Calculated properties

* AlWO₄ (#12), Rh substitutional on Al (RhAl), 1/6 substitution: LAK (remark: doubtful: it includes the strain energy of another functional's geometry) ΔE_sub 5.66 eV
* SrCa4O5 (C2/m): DFT-PBEsol calculated largest energy gap near the Fermi level 3.443 eV, calculated energy separation between the highest filled and lowest empty states 3.443 eV